Simulation summary

r²SCAN+rVV10 gives the (01-18) facet of rhombohedral ZnInSbTe (R3m) a specific surface energy of 0.5 J m⁻².
r2SCAN predicts that TbPd5Al2 (I4/mmm, tetragonal) (remark: 4f levels left out) has a calculated E$_g$ of 0.0 eV.
r2SCAN gives the (10-10) facet of hexagonal Zr$_5$ZnPb$_3$ (P6$_3$/mcm) (remark: on (10−10), with the saddle 0.45 eV below the gas) a r2SCAN H$_2$O(g) dissociative chemisorption barrier of 0.00 eV.
r2SCAN predicts that the (104) surface of Ni6O7 (P-1) has an O adsorption energy (r2SCAN) of 3.11 eV.
DD-RSH-CAM with spin-orbit coupling gives Zn2GeSiN4 (P21) a calculated E$_g$^dir − E$_g$ (DD-RSH-CAM) of 0.00 eV.
r²SCAN+rVV10 gives monoclinic Cu$_2$CdSiSeS$_3$ (Cm) a shear modulus μ of 29 GPa and a Young's modulus E of 78 GPa.
HSE06 gives hexagonal La$_3$CdAlS$_7$ (P6$_3$) a calculated direct band gap of 3.43 eV and a calculated E$_g$^SOC of 3.32 eV.
r2SCAN gives tetragonal TiWAl$_6$ (P4/mmm) an E$_f$ of -0.3 eV/atom.
r2SCAN gives rhombohedral Li$_3$BaMnN$_3$ (R-3) an E$_f$ of -0.7 eV/atom.
r2SCAN gives tetragonal Ba$_2$YO$_4$ (I4/mmm) an average volume per atom of 18 Å3/atom.
r2SCAN gives the (113) facet of monoclinic ordered W$_{0.9375}$Mo$_{0.0625}$B (C2) a specific surface energy of 2.4 J m⁻².
HSE06 gives cubic Ba$_{24}$W$_6$TcSbO$_{48}$ (Fm-3m) (NM calculation) an E$_f$ of -2.5 eV/atom.
r²SCAN+rVV10 predicts that cubic K$_2$AgBiCl$_6$ (Fm-3m) has a calculated density of 3.36 g/cc, an energy above the lowest-energy combination of other phases of 81 meV atom⁻¹ and a cohesion energy of 3.07 eV/atom.
r2SCAN gives a dilute Ru solute in Ti4CN3 (Pm-3m) a solution energy of Ru of 2.43 eV, a Ru dissolution enthalpy under solute-saturated conditions of 2.43 eV and a relaxation volume of the Ru solute of 0.3 Å^3.
r2SCAN predicts that trigonal LaZrSbO$_6$ (P312) has a calculated density of 5.68 g/cc, an energy above the lowest-energy combination of other phases of 50 meV atom⁻¹ and a cohesion energy of 6.14 eV/atom.
r2SCAN predicts that hexagonal La$_2$NiSb$_2$ (P6$_3$/mmc) has a magnetic moment of 0.0 μB per atom.